DFT results

HSE06 hybrid DFT predicts that the (11-20) surface of LaNiO6I in P312 (7.8 Å film) has an electron affinity χ of 4.67 eV.
r2SCAN meta-GGA gives Ge incorporated on the Si sublattice (Ge_Si) in CoAl6Si2 in #157 (substituted fraction x = 1/12) a substitutional energy of -0.02 eV.
HSE06 hybrid DFT gives Mn4Al3GaGe4 in #107 (remark: doubtful) a volume of 16.8 Å³/atom.
GGA-PBEsol predicts that Fe5Co4Ge (100) in #12 (23.0 Å thick layer) has an E_vac − EF of 4.48 eV.
r2SCAN meta-GGA gives Sc2Ag2Al in #65 a calculated E_gap of 0.00 eV.
rMS-RPBEl gives Mg3RuRh2Sn3 (10-10) in #189 (13.0 Å thick layer) (remark: doubtful: it includes the strain energy of another functional's geometry) a surface energy per unit area of 1.30 J m⁻².
r2SCAN meta-GGA gives a (110)-cut slab of AgIn5 (~9 Å thick) an E_vac − EF of 4.03 eV.
optB86b-vdW gives the (010) surface of MgCd2STe2 in Imm2 (19.9 Å film) an E_vac − E_VBM of 5.57 eV.
HISS+SOC gives YRh2B2C (100) in #139 (5.6 Å thick layer) a N(E) within ~0.2 eV of EF of 0.217 states/eV per atom.
GGA-PBEsol gives neutral C at an interstitial site (C_i) in PtAu2 in #164 (calculated in a cell of 27 atoms) a N(E) within ~0.4 eV of EF of 0.428 states/eV per atom.
RS-DDH predicts that a neutral O-site vacancy (V_O) (next to 1 Ga and 1 Si) in CuGaSiO4 in #24 (calculated in a cell of 28 atoms) has a calculated largest energy gap near the Fermi level of 3.252 eV and a calculated E_gap (HOMO-LUMO) of 3.252 eV.
optB88-vdW gives La5CS4 (110) in #87 (6.4 Å thick layer) a N(E) within ~0.2 eV of EF of 0.525 states/eV per atom.